Calculated properties

β-gallia (space group No. 12), gallium-site tin paired with gallium-site beryllium, charge 0, at a 4-fold site of Ga and a 6-fold site of Ga, Cs symmetry by r²SCAN -> mean distance from Be to 3 O neighbours (for the defect's Be) 1.642 Å, net spin moment 0 μB